[r2SCAN ΔSCF] wurtzite AlN (P63mc), Ga on Al's site next to interstitial N, charge -3, atom: Al with 5 N at 1.85 to 2.06 Å, 2.0 Å from the defect (remark: such values missed their lab check, which had only other elements): ΔBE(Al 2p) vs. defect-free bulk = -1.95 eV, initial-state contribution to the Al 2p core-level shift relative to the perfect crystal = -1.84 eV, final-state relaxation contribution to the Al 2p BE shift from the perfect-lattice value = -0.11 eV